Calculated properties

Al substituting for Pt (site 1 of 4) in RuPt9Pd2 (space group P4/mmm) (1 in 18) was studied in r²SCAN, where its substitutional energy equals -2.62 eV.
the Hg2Zn3Se3Te2 (11-20) surface (space group R3m) (film thickness 6.3 Å) was studied in AM05, where its electron affinity equals 3.65 eV.
the TiVC2 (11-20) surface (space group P63/mmc) (film thickness 4.5 Å) was studied in HSE06 (remark: doubtful: it includes the strain energy of another functional's geometry), where its surface formation energy equals 3.38 J/m2.
Neutral V_Bi (site 1 of 2) in Bi2Sb4SeTe8 (space group P3m1) (relative to the pure elements, supercell of 45 atoms) was studied in LDA (remark: doubtful: it includes the strain energy of another functional's geometry), where its ΔEf equals 2.44 eV.
Within DD-r2SCANH, neutral O_i in In4Ga3BP8 (space group P2) (supercell size: 32 atoms) is found to have a calculated largest spacing between adjacent energy levels near the Fermi level of 1.736 eV and a calculated E_gap (HOMO-LUMO) of 1.736 eV.
the MgHgTe2 (100) surface (space group Pmn21) (film thickness 9.2 Å) was studied in HSE06, where its VBM depth below vacuum equals 5.84 eV.
Within r2SCAN+rVV10, As substituting for S (site 1 of 3) in K2Sn2S5 (space group C2/c) (1 in 20) (remark: doubtful: it includes the strain energy of another functional's geometry) is found to have a substitutional energy of 1.98 eV.
Sr11LuO24 (space group Amm2) was studied in HSE06, where its calculated E_gap (HOMO-LUMO) equals 2.978 eV and its maximum site-projected spin moment equals 0.496 μ_B.
Pd8InAl2 (space group C2/m) was studied in HSE12, where its calculated E_gap equals 0.00 eV.
Within r2SCAN+rVV10, Pt_Co (site 1 of 3) in Co5Ni3 (space group Cmmm) (substituted fraction x = 1/20) (remark: doubtful: it includes the strain energy of another functional's geometry) is found to have a substitutional energy of -0.23 eV.
Within PBEsol, Hf8Sn (space group I4/mmm) is found to have a formation energy from the elements of -0.13 eV per atom.
A neutral Li interstitial in Sc3Ga3Al2N8 (space group P-4) (32-atom cell, from the pure elements) was studied in vdW-DF (remark: doubtful: it includes the strain energy of another functional's geometry), where its ΔEf equals 1.97 eV.
the Heusler Ni2CuSb (110) surface (film thickness 6.3 Å) was studied in MS-B86bl (remark: doubtful: it includes the strain energy of another functional's geometry), where its surface formation energy equals 1.15 J/m2.
Neutral V_P (9-fold site) in MnPdP (space group P31m) (relative to the pure elements, supercell of 27 atoms) was studied in SCAN+rVV10 (remark: doubtful: it includes the strain energy of another functional's geometry), where its ΔEf equals 2.30 eV.
Mg4Sc3Ag (space group P4/mmm) was studied in SevenNet-l3i5 (machine-learned potential) (remark: without LO-TO splitting), where its highest Γ-point phonon frequency equals 234 cm⁻¹.
Ru6CoRhAl8 (space group Cmmm) was studied in r²SCAN, where its mean separation ⟨d⟩ between rhodium and its 8 closest neighbors equals 2.582 Å.